HfSiO<sub>4</sub> (#141), Au-for-Hf substitution by DFT-r2SCAN -> closest gold–oxygen distance, charge state -1 2.05 Å, off-center distance of the Au dopant, charge state -1 0.07 Å, closest gold–oxygen distance, charge state -2 2.18 Å, off-center distance of the Au dopant, charge state -2 0.01 Å, closest gold–oxygen distance, charge state -3 2.27 Å, off-center distance of the Au dopant, charge state -3 0.02 Å